Computed values

r2SCAN+rVV10 predicts that ordered Sn0.5Si0.5HfO4 (space group Cmm2) has a formation energy per atom of -3.02 eV/atom.
DFT (r2SCAN) predicts that YCuNi4 (space group Cmmm) (remark: doubtful: it includes the strain energy of another functional's geometry) has a formation energy per atom of -0.27 eV/atom.
DFT (PBE) gives W3SeO12 (space group Pmmm) a formation energy per atom of -1.58 eV/atom.
DFT (PBE) predicts that a nanosheet of VSe2 has a formation energy per atom of -0.72 eV/atom.
PET-OMat-S (machine-learned potential) predicts that In2AlAsSb2 (space group P3m1) has a formation energy per atom of -0.17 eV/atom.
PET-OMat-S (machine-learned potential) gives ordered Sc0.5In0.5N (space group P4/mmm) a formation energy per atom of -0.79 eV/atom.
DFT (LDA) gives BaSrW2O6 (space group Fm-3m) (remark: doubtful: it includes the strain energy of another functional's geometry) a formation energy per atom of -2.78 eV/atom.
DFT (LDA) predicts that TaVO5 (space group Cmmm) (remark: doubtful: it includes the strain energy of another functional's geometry) has a formation energy per atom of -2.63 eV/atom.
DFT (LDA) gives CdCl2-type NiCl2 a formation energy per atom of -0.76 eV/atom. Experiment gives it a formation enthalpy of -305.5 kJ/mol (CdCl2 type).
DFT (r2SCAN) gives Ge2Y2Te5 (space group P-3m1) (remark: doubtful: it includes the strain energy of another functional's geometry) a formation energy per atom of -0.88 eV/atom.
r2SCAN+rVV10 predicts that cubic La2O3 (space group Ia-3) (remark: doubtful: it includes the strain energy of another functional's geometry) has a formation energy per atom of -3.79 eV/atom. As measured, La2O3 (hexagonal, P-3m1) has a formation enthalpy of -428.6 kcal/mol (298 K).
DFT (r2SCAN) predicts that Hf3GeO8 (space group Pmmm) has a formation energy per atom of -3.31 eV/atom.